First-principles data

compound, symmetry, case, functional, remark, result
adsorbed Ta(HCl)(NH)Cl4 on ε-TaN(10-11) (N termination), -, -, rev-vdW-DF2, this method missed its lab check, "ΔE_form (ref. Ta(s), HCl(g), NH3(g), H2(g)) -7.06 eV"
cubic GaAs, F-43m, "isotropic in-plane tensile strain, (100) orientation, out-of-plane lattice spacing optimized", DFT-r2SCAN, -, d(Ga–As) of the most stretched bond at biaxial strain ε = 0% 2.455 angstrom; d(Ga–As) of the most stretched bond at biaxial strain ε = 0.8% 2.463 angstrom; d(Ga–As) of the most stretched bond at biaxial strain ε = 2% 2.474 angstrom; d(Ga–As) of the most stretched bond at biaxial strain ε = 4% 2.494 angstrom; d(Ga–As) of the most stretched bond at biaxial strain ε = 6% 2.513 angstrom; d(Ga–As) of the most stretched bond at biaxial strain ε = 8% 2.533 angstrom
monoclinic ZrO2, P21/c, "vacancy-F pair (V_O–F_O), most favourable atomic arrangement for each defect charge", DD-r2SCAN, not checked against measurements, "lowest of the three principal elastic dipole components, charge +1, Fermi level pinned to the VBM (positive = lattice dilation) -4.6 eV; intermediate principal value of the force dipole tensor (elastic dipole, positive for dilation of the crystal) in the +1 charge state, E_F at the valence band top 0.1 eV; P_max(q = +1, E_F = E_VBM), largest eigenvalue of the elastic dipole tensor (positive = expansion) 2.4 eV"
"Al(C2H5)2(2,4-pentanedionate) on IrAl(110) with Al/Ir termination", -, acac: acetylacetonate, RPBE//rev-vdW-DF2, the same calculation in rev-vdW-DF2 missed its lab check; a bond is so stretched that an adsorbate may be little more than its pieces, "binding energy to the surface (negative if bound) 0.74 eV; ΔE_form (ref. Al(s), CH4(g), H2O(g), H2(g)) 8.46 eV"